DFT results

VSi2 (P6222), randomly placed V vacancies, 5.8 per 100 lattice sites, or 17% of the V sites
functional: DFT (PBEsol)
typical distance from V to the nearest V: 3.06 Å
typical distance from V to the nearest Si: 2.47 Å
typical distance from Si to the nearest Si: 2.46 Å